First-principles data

When the C$_{\mathrm{O}}$–W$_{\mathrm{Hf}}$ pair in monoclinic HfO$_2$ (P2$_1$/c) (charge +1, spin 1/2, on the O site with 4 Hf at a mean 2.20 Å, about C1 symmetry, nucleus: W with 6 O at 1.89 to 2.25 Å and 1 C at 1.91 Å, part of the defect, 1.91 Å from the atom with the most spin) is calculated with DD-PBE0 on HSE06 geometries (remark: this charge is never the stable one), the spin density integrated over the atom's Voronoi cell is -0.020 electrons.